DFT results

triclinic AgCu3In2 in P1, triclinic by r²SCAN -> Cu–neighbour distance averaged over the 12 closest atoms 2.792 Å